Computed values

Lu4AlNbO10 [Cc], +3% biaxial strain in the (001) plane by PBE -> harmonic mean of the directional hole effective masses 3.739 m_e, half-trace of the in-plane stress tensor (compression negative) 4.440 GPa
ordered Sn<sub>0.5</sub>Ge<sub>0.3</sub>Si<sub>0.2</sub> [Cm] by r2SCAN (remark: doubtful: it includes the strain energy of another functional's geometry) -> ΔH<sub>f</sub> 0.08 eV atom⁻¹
AgLiTa<sub>2</sub>O<sub>6</sub> [Cmmm] by SevenNet-0 (machine-learned potential) (remark: without LO-TO splitting) -> highest Γ-point phonon frequency 871 1/cm
FeNi2Ge [P4/mmm], +2% biaxial strain in the (001) plane by r2SCAN (remark: not the ground state) -> magnetic moment per atom 0.90 μB/atom
ordered AlSb<sub>0.8</sub>As<sub>0.2</sub> [R3m] by PBEsol -> calculated energy gap 0.39 eV
Cu2InGaO4 [P-3m1] by PW91 -> calculated energy gap 0.32 eV
HfZr3O8 [R-3m] by r2SCAN (remark: doubtful: it includes the strain energy of another functional's geometry) -> ΔH<sub>f</sub> -3.70 eV atom⁻¹
ordered Mg<sub>0.2</sub>Zn<sub>0.8</sub>S [Cm], on the lattice of CdZn4S5 by PBE -> CBM effective mass 0.18 m_e
TaSi<sub>3</sub>C<sub>4</sub> [P3m1] by r2SCAN -> a-axis length 3.138 angstrom, cell parameter along the c axis 21.14 angstrom, mass density 5.769 g/cc, nearest-neighbor distance averaged over all atoms 1.926 angstrom, d<sub>min</sub>(Si–first shell) 1.886 angstrom, d<sub>max</sub> from Si to its first coordination shell 1.917 angstrom
Hf<sub>3</sub>VS<sub>8</sub> [P2/m], +1% uniaxial strain along [010] by PBE+D3(BJ) -> average DOS within approximately ±0.4 eV of the Fermi level 0.296 states/eV per atom, degree of spin polarisation around E<sub>F</sub> 77.99 %, largest local spin magnetic moment μ<sub>spin</sub> 1.071 Bohr magnetons, energy relative to the unstrained structure 0.854 meV atom⁻¹, applied uniaxial stress (σ > 0 for tension) 1.266 GPa
ordered Ga<sub>0.2</sub>Al<sub>0.8</sub>P [R3m] by PET-OMat-S (machine-learned potential) -> G<sub>VRH</sub> 48.01 GPa, Young's modulus (Voigt–Reuss–Hill average) 120.2 GPa, C<sub>11</sub> 153.1 GPa, C<sub>12</sub> 49.61 GPa, C<sub>13</sub> 39.56 GPa, C<sub>33</sub> 162.9 GPa
ScYN<sub>2</sub> [C2/m] by PET-OMat-S (machine-learned potential) -> ΔH<sub>f</sub> -1.82 eV atom⁻¹
W4S3Se2Te3 [Pm], +3% biaxial strain in the (001) plane by optB88-vdW -> cell volume per atom 24.4 Å3/atom
TiSiN2O [P21], +4.5% biaxial strain in the (001) plane by LDA -> cell volume per atom 14.4 Å3/atom
ordered Mg<sub>0.75</sub>Zn<sub>0.25</sub>O [Pm-3m] by AM05 (remark: doubtful: it includes the strain energy of another functional's geometry) -> structural energy difference relative to the R-3m form -5.32 meV atom⁻¹
Zr5Al2C3 [R-3m], -1.5% uniaxial strain along [11-20] by optB88-vdW -> average DOS within approximately ±0.2 eV of the Fermi level 0.306 states/eV per atom
Pt<sub>2</sub>BeGa [Fm-3m] by r2SCAN -> average DOS within approximately ±0.2 eV of the Fermi level 0.429 states/eV per atom, Fermi-surface average of v<sub>F</sub> 7.767 10⁵ m/s
brucite MgH2O2 [P-3m1], +4.5% shear strain between [0001] and [1-100] by rev-vdW-DF2 -> energy relative to the unstrained structure 1.734 meV atom⁻¹, shear component of the stress tensor 1.363 GPa
Hg2ZnTe3 [C2], -1% biaxial strain in the (001) plane by PBE -> calculated energy gap 0.51 eV
Al<sub>3</sub>B<sub>3</sub>N<sub>5</sub>As [P3m1] by TPSS (remark: doubtful: it includes the strain energy of another functional's geometry) -> ΔH<sub>f</sub> -0.21 eV atom⁻¹
Mg<sub>2</sub>Pb<sub>3</sub>S<sub>4</sub>Se [Imm2], +3% biaxial strain in the (001) plane, other dimensions held by PET-MAD-S 1.6 (machine-learned potential) -> energy relative to the unstrained structure 16.13 meV atom⁻¹, half-trace of the in-plane stress tensor (compression negative) 3.409 GPa
ordered Na<sub>0.5</sub>Li<sub>0.5</sub>Te [P6<sub>3</sub>/mmc], at 1.5 GPa by PBEsol -> a-axis length 4.639 angstrom, cell parameter along the c axis 11.52 angstrom, mass density 4.411 g/cc, nearest-neighbor distance averaged over all atoms 2.916 angstrom, mean distance between the sodium site and the 6 closest atoms 3.062 angstrom
Ti<sub>2</sub>GeO<sub>2</sub>, 2D form, on the lattice of Ta2GeO2 by PBEsol -> nearest-neighbor distance averaged over all atoms 1.972 angstrom, thickness t measured between outermost atomic centres 6.413 angstrom, mean distance between the titanium site and the 2 closest atoms 1.791 angstrom
Co<sub>2</sub>FeIn [P4/mmm] by PBE (remark: doubtful) -> average DOS within approximately ±0.2 eV of the Fermi level 0.373 states/eV per atom, degree of spin polarisation around E<sub>F</sub> 17.05 %
CrCoNi2B4 [Pm], +0.75% biaxial strain in the (001) plane by MACE-MPA-0 (machine-learned potential) -> cell volume per atom 8.1 Å3/atom
Ta<sub>2</sub>VMoC<sub>2</sub> [P3m1] by r2SCAN -> cell volume per atom 12.8 Å3/atom
ordered Ge<sub>1.5</sub>Si<sub>0.5</sub>C [P3m1] by revTPSS -> average DOS within approximately ±0.2 eV of the Fermi level 0.202 states/eV per atom
ordered AlSb<sub>0.25</sub>P<sub>0.25</sub>As<sub>0.5</sub> [Pm], -3% biaxial strain in the (001) plane by PBEsol -> a-axis length 6.829 angstrom, b-axis length 3.941 angstrom, cell parameter along the c axis 7.134 angstrom, mass density 3.746 g/cc, nearest-neighbor distance averaged over all atoms 2.418 angstrom, d<sub>min</sub>(Sb–first shell) 2.551 angstrom
ordered Sn<sub>0.2</sub>Si<sub>0.8</sub>C [P3m1], +0.5% biaxial strain in the (11-20) plane by PBE -> perpendicular strain ε<sub>⊥</sub> along the (11-20) normal -0.174 %
HfMoN2 [P-6m2] by PBEsol -> a-axis length 2.927 angstrom, cell parameter along the c axis 5.769 angstrom, mass density 11.73 g/cc, nearest-neighbor distance averaged over all atoms 2.189 angstrom, d<sub>min</sub>(N–first shell) 2.155 angstrom, d<sub>max</sub> from N to its first coordination shell 2.291 angstrom
wurtzite ZnO [P63mc], -0.75% uniaxial strain along [11-20] by PBEsol -> strain averaged over the two transverse directions 0.276 %
Ag<sub>2</sub>InTaO<sub>5</sub> [P4mm] by PW91 (remark: doubtful) -> average DOS within approximately ±0.2 eV of the Fermi level 0.063 states/eV per atom